DFT results

According to r2SCAN+rVV10, the reaction O-H* + SiH3(NsBu2) → O-SiH2(NsBu2)* + H2 (first ligand exchange; NsBu2 = di-sec-butylamido) on α-cristobalite SiO<sub>2</sub>(101) surface with 4.9 single silanol groups/nm² (1.63 nm² cell) (remark: charges from the smooth valence density) has a transition-state Bader charge of the reacting oxygen atom of -1.53 e and a transition-state Bader charge of the reacting silicon atom of 2.82 e.